First-principles data

| formula | space group | case | theory | remark | formation energy E_f [eV] |
|---|---|---|---|---|---|
| In₆P₅As | Pmm2 | neutral vacant P site (site 1 of 3), 24-atom cell, from the pure elements | hybrid DFT (HSE06) | doubtful: it includes the strain energy of another functional's geometry | 3.03 |
| YFe₂Ga₂C | P4/mmm | neutral vacant C site, 24-atom cell, from the pure elements | MACE-MPA-0 (machine-learned potential) | - | 0.37 |
| potassium tetrachloroaurate(III) | P2₁/c | neutral K interstitial, 24-atom cell, from the pure elements | DFT (r2SCAN) | - | -2.67 |
| Sc₂SbBi | R3̄m | neutral Bi-on-Sb antisite, 28-atom cell, from the pure elements | WC | doubtful: it includes the strain energy of another functional's geometry | 0.49 |
| TlCdAsBr₆ | P312 | neutral O interstitial, 27-atom cell, from the pure elements | hybrid DFT (HSE06) | doubtful: it includes the strain energy of another functional's geometry | 0.49 |
| Ni₇Sn | P6̄m2 | neutral vacant Ni site (site 1 of 3), 24-atom cell, Ni-rich | hybrid DFT (HSE06) | doubtful: it includes the strain energy of another functional's geometry | 1.18 |
| Mg6CuGa2 | P-62m | neutral Ga vacancy, 27-atom cell, from the pure elements | hybrid DFT (HSE06) | doubtful: it includes the strain energy of another functional's geometry | 0.83 |
| manganese antimonate | P3̄1m | neutral Mn-on-Sb antisite, 27-atom cell, from the pure elements | r2SCAN+rVV10 | doubtful: it includes the strain energy of another functional's geometry | -0.04 |
| Cu₆SnO₈ | Fm3̄m | neutral vacant Cu site, 30-atom cell, from the pure elements | MS-B86bl | doubtful: it includes the strain energy of another functional's geometry | 1.04 |
| Cd₄Hg₄S₅Te₃ | Pm | neutral vacant Hg site (site 2 of 4), 32-atom cell, from the pure elements | hybrid DFT (HSE06) | doubtful: it includes the strain energy of another functional's geometry | 2.08 |
| MoBr4 | C2/m | neutral Br vacancy (site 2 of 3), 30-atom cell, Mo-rich | DFT (r2SCAN) | doubtful: it includes the strain energy of another functional's geometry | 0.91 |
| Y₆As₃TeS₂ | C2/m | neutral Te-on-As antisite (site 1 of 2), 36-atom cell, from the pure elements | DFT-PBEsol | doubtful: it relaxed to a cell whose proportions differ from the given one's by over 8% | 1.04 |
| GeSi2 | Amm2 | neutral Ge vacancy (next to 1 Ge and 3 Si), 36-atom cell, Ge-rich | DFT-PBEsol | - | 3.52 |
| SrAg₂SnS₃Se | P1 | neutral vacant Ag site (site 1 of 2), 32-atom cell, from the pure elements | PBEsol+D3 | doubtful: it includes the strain energy of another functional's geometry | 0.41 |
| Sn₂GeSi₁₁ | Cm | neutral vacant Si site (site 3 of 11), 42-atom cell, from the pure elements | MACE-MPA-0 (machine-learned potential) | - | 1.33 |
| Sn₂Ge₃ | C2/m | neutral vacant Ge site (site 1 of 3), 30-atom cell, Ge-rich | hybrid DFT (HSE06) | doubtful: it includes the strain energy of another functional's geometry | 1.99 |